First-principles data

Crystal  Symmetry  Case  Theory  Remark  Result
monoclinic O2 Sn1 V1  C2/m, no. 12  tin–vanadium anti-site defect pair, charge: 0  r2SCAN+U  -  swap energy ΔE_swap for two nearby atoms 1.16 eV
orthorhombic As2 Ba1 Pd1  Cmcm, no. 63  (010) face, top layer As, then Ba  r2SCAN  -  scalar surface stress ½ Tr f (positive if tensile) 0.3 N/m
monoclinic B4 Dy4 F2 O11  C2/c, no. 15  (20-1) face, top layer BO (out of BOF), then F (out of BOF), O, O, O, B, DyO, Dy2O, DyO, B, O, O, O, BOF, BOF and O, from the bulk band edges  HSE06  4f levels left out  E_vac − E_VBM 7.90 eV
tetragonal I1 N1 Th1  P4/nmm, no. 129  vacant iodine site (Va_I), in the growth regime where the defect forms most readily  r2SCAN+rVV10 with HSE06 band edges  further charges may be stable  defect formation energy ΔH_D,q (q = +1, E_F = E_V) -1.71 eV; defect formation energy ΔH_D,q (q = 0, E_F = E_V) 1.02 eV; defect formation energy ΔH_D,q (q = -1, E_F = E_V) 4.45 eV
orthorhombic Ba4 O8 Pd1 Ta1  Cmmm, no. 65  (010) face, top layer 2 O, then 2 Ba, from the bulk band edges  r2SCAN  -  CBM depth below vacuum 1.61 eV
orthorhombic Na1 O8 Ta3  Ibam, no. 72  hydrogen interstitial (H_i), in the growth regime where the defect forms most readily  r2SCAN with HSE06 band edges  further charges may be stable  defect formation energy ΔH_D,q (q = +1, E_F = E_V) -1.81 eV; defect formation energy ΔH_D,q (q = -1, E_F = E_V) 6.44 eV
rhombohedral Ga3 O7 P1  R3m, no. 160  oxygen interstitial (O_i)  r2SCAN with HSE06 band edges  -  trap level E_t − E_v (2+/+) 0.51 eV; trap depth E_c − E_t (2+/+) 4.92 eV; trap level E_t − E_v (+/0) 1.82 eV; trap depth E_c − E_t (+/0) 3.61 eV; trap level E_t − E_v (0/-) 2.93 eV; trap depth E_c − E_t (0/-) 2.50 eV
rutile TiO2  -  substitutional palladium on the titanium site (Pd_Ti)  r2SCAN with HSE06 band edges  further charges may be stable  trap level E_t − E_v (3-/4-) 3.05 eV; trap depth E_c − E_t (3-/4-) 0.33 eV